Q: What does r2SCAN molecular dynamics give for the recoil ejection of Mg from the surface of hydroxylated MgO(111), with 13.1 bridging OH per nm² (kick along the outward normal to the Mg atom, which has 6 Mg-O bonds to the surface and lies 2.02 Å below the highest atom, 0.91 nm² cell at 0 K) (remark: not checked against measurements)?
A: The outward kinetic energy left to the Mg once it has escaped (estimated after a recoil of 22.13 eV) is 2.40 eV, the outward kinetic energy left to the Mg once it has escaped (estimated after a recoil of 24.82 eV) is 6.50 eV, the outward kinetic energy left to the Mg once it has escaped (estimated after a recoil of 26.18 eV) is 7.94 eV and the outward kinetic energy left to the Mg once it has escaped (estimated after a recoil of 27.62 eV) is 9.46 eV.